First-principles data

* Zn₃SSeTe [P3m1, no. 156]: PET-OMat-S (machine-learned potential) energy of formation -0.62 eV per atom
* Cs₂TlBiI₆ [Fm-3m, no. 225]: PW91 (remark: doubtful: it includes the strain energy of another functional's geometry) energy of formation -1.25 eV per atom
* kesterite Cu2ZnSnSe4 [I-4]: MACE-MPA-0 (machine-learned potential) energy of formation -0.40 eV per atom [expt.: formation enthalpy -391.91 kJ/mol (298 K, calorimetry from elements)]
* K₄NCl [P-6m2, no. 187]: MACE-MPA-0 (machine-learned potential) (remark: doubtful: it includes the strain energy of another functional's geometry) energy of formation -0.25 eV per atom
* LaBiSc₂O₆ [P4/mmm, no. 123]: r2SCAN energy of formation -2.96 eV per atom
* WC [P6₃mc, no. 186]: PBE (remark: doubtful: it includes the strain energy of another functional's geometry) energy of formation 0.42 eV per atom [expt.: WC (α, P-6m2): formation enthalpy -9.67 kcal/mol (298.15 K)]
* ordered Hf₀.₉Zr₀.₁ [P-6m2, no. 187]: AM05 energy of formation 0.00 eV per atom
* HfMo₂N₃ [C2/m, no. 12]: r2SCAN energy of formation -0.89 eV per atom
* Pb₄SnSeTe₄ [R3m, no. 160]: PBE energy of formation -0.41 eV per atom
* ordered ZnS₀.₅Se₀.₅ [P3m1, no. 156], P3m1 chemical order, 12% hetero-pairs: PBE+D4 (remark: doubtful: it includes the strain energy of another functional's geometry) energy of formation -0.82 eV per atom
* ordered CsCl₀.₈I₀.₂ [P4/mmm, no. 123]: LDA (remark: doubtful: it includes the strain energy of another functional's geometry) energy of formation -1.95 eV per atom
* ordered Hf₀.₂₅Zr₀.₂₅Ti₀.₅Si [Pm, no. 6]: PET-OMAD-S (machine-learned potential) energy of formation -0.90 eV per atom
* Hf₃NbN₄ [P4/mmm, no. 123]: WC (remark: doubtful: it includes the strain energy of another functional's geometry) energy of formation -1.70 eV per atom
* ordered Mg₀.₅Zn₀.₅SnO₃ [R3, no. 146]: revPBE (remark: doubtful: it includes the strain energy of another functional's geometry) energy of formation -1.59 eV per atom
* Ga₄B₂N₃Sb₃ [Cm, no. 8]: r2SCAN energy of formation 0.06 eV per atom
* Cu2NiAl [Fm-3m]: MACE-MPA-0 (machine-learned potential) energy of formation -0.23 eV per atom